Calculated properties

Formula	Symmetry	Theory	Volume [A^3/atom]
Zr₆ON₂	Pnnm	r2SCAN	16.1